Computed values

| Formula | Space group | Method | Result |
|---|---|---|---|
| CuHf2Ge | P21/m, no. 11 | r2SCAN meta-GGA | average Bader volume per Hf atom 15.4 Å3; average Bader volume per Cu atom 18.1 Å3; average Bader volume per Ge atom 21.7 Å3 |
| Pa2H2SeS | P-3m1, no. 164 | r2SCAN meta-GGA | average Bader volume per Pa atom 19.6 Å3; average Bader volume per H atom 6.2 Å3; average Bader volume per Se atom 25.6 Å3; average Bader volume per S atom 21.5 Å3 |
| ZnY4Se2 | C2/m, no. 12 | r²SCAN+rVV10 | average Bader volume per Y atom 20.7 Å3; average Bader volume per Zn atom 35.8 Å3; average Bader volume per Se atom 31.2 Å3 |
| GaZr2Te | Cmcm, no. 63 | r²SCAN+rVV10 | average Bader volume per Zr atom 17.2 Å3; average Bader volume per Ga atom 20.5 Å3; average Bader volume per Te atom 33.8 Å3 |
| Nb3PdS6 | P6322, no. 182 | r2SCAN meta-GGA | average Bader volume per Pd atom 15.5 Å3; average Bader volume per Nb atom 13.0 Å3; average Bader volume per S atom 21.2 Å3 |
| Al2Rh4FeSc | P4/mmm, no. 123 | r2SCAN meta-GGA | average Bader volume per Sc atom 9.1 Å3; average Bader volume per Fe atom 10.2 Å3; average Bader volume per Rh atom 20.0 Å3; average Bader volume per Al atom 6.4 Å3 |
| YTiCo11 | Imm2 | r2SCAN meta-GGA | average Bader volume per Y atom 13.9 Å3; average Bader volume per Ti atom 9.6 Å3; average Bader volume per Co atom 12.5 Å3 |
| Ru5Mo2W | Fmm2, no. 42 | r2SCAN meta-GGA | average Bader volume per W atom 13.8 Å3; average Bader volume per Mo atom 13.1 Å3; average Bader volume per Ru atom 14.9 Å3 |
| Al3Pt2Ba | Cmcm, no. 63 | r2SCAN meta-GGA | average Bader volume per Ba atom 26.2 Å3; average Bader volume per Pt atom 31.2 Å3; average Bader volume per Al atom 10.6 Å3 |
| GaIrNiHf | I-4m2, no. 119 | r2SCAN meta-GGA | average Bader volume per Hf atom 12.1 Å3; average Bader volume per Ni atom 13.0 Å3; average Bader volume per Ir atom 21.0 Å3; average Bader volume per Ga atom 12.9 Å3 |
| CoMgSc4 | F-43m, no. 216 | r2SCAN meta-GGA | average Bader volume per Sc atom 16.7 Å3; average Bader volume per Mg atom 23.8 Å3; average Bader volume per Co atom 32.7 Å3 |
| Sn2BiTe | I41/amd | r²SCAN+rVV10 | average Bader volume per Sn atom 26.9 Å3; average Bader volume per Bi atom 34.3 Å3; average Bader volume per Te atom 36.1 Å3 |
| Ru2ThGe2 | I4/mmm, no. 139 | r2SCAN meta-GGA | average Bader volume per Th atom 21.8 Å3; average Bader volume per Ru atom 18.4 Å3; average Bader volume per Ge atom 16.2 Å3 |
| hafnium pyrophosphate (HfP2O7) | P-1, no. 2 | r2SCAN meta-GGA | average Bader volume per Hf atom 9.9 Å3; average Bader volume per P atom 2.8 Å3; average Bader volume per O atom 16.9 Å3 |
| K4GeSiSe6 | P1, no. 1 | r²SCAN+rVV10 | average Bader volume per K atom 22.3 Å3; average Bader volume per Ge atom 16.0 Å3; average Bader volume per Si atom 8.7 Å3; average Bader volume per Se atom 41.7 Å3 |
| C8H8O3 | Cc, no. 9 | r²SCAN+rVV10 | average Bader volume per C atom 9.6 Å3; average Bader volume per H atom 5.6 Å3; average Bader volume per O atom 16.3 Å3 |
| Pd2CaSr3 | C2/m, no. 12 | r²SCAN+rVV10 | average Bader volume per Sr atom 34.0 Å3; average Bader volume per Ca atom 27.4 Å3; average Bader volume per Pd atom 40.2 Å3 |
| Pd2Mg3Sc | Pmc21, no. 26 | r2SCAN meta-GGA | average Bader volume per Sc atom 12.5 Å3; average Bader volume per Mg atom 7.1 Å3; average Bader volume per Pd atom 39.5 Å3 |
| PbFr2S3 | C2/m, no. 12 | r²SCAN+rVV10 | average Bader volume per Fr atom 44.6 Å3; average Bader volume per Pb atom 23.7 Å3; average Bader volume per S atom 38.1 Å3 |
| Ir3Ru2 | C2/c, no. 15 | r2SCAN meta-GGA | average Bader volume per Ru atom 12.7 Å3; average Bader volume per Ir atom 14.7 Å3 |
| sodium orthotellurate (Na6TeO6) | R-3, no. 148 | r2SCAN meta-GGA | average Bader volume per Na atom 8.8 Å3; average Bader volume per Te atom 9.0 Å3; average Bader volume per O atom 17.4 Å3 |
| CaSr3Cl4F4 | P4mm, no. 99 | r2SCAN meta-GGA | average Bader volume per Sr atom 16.6 Å3; average Bader volume per Ca atom 12.7 Å3; average Bader volume per Cl atom 28.5 Å3; average Bader volume per F atom 13.3 Å3 |
| Zn2MgO3 | P-3m1, no. 164 | r2SCAN meta-GGA | average Bader volume per Mg atom 4.5 Å3; average Bader volume per Zn atom 8.5 Å3; average Bader volume per O atom 12.0 Å3 |
| CuMgSc | P-62m, no. 189 | r2SCAN meta-GGA | average Bader volume per Sc atom 13.5 Å3; average Bader volume per Mg atom 7.5 Å3; average Bader volume per Cu atom 34.8 Å3 |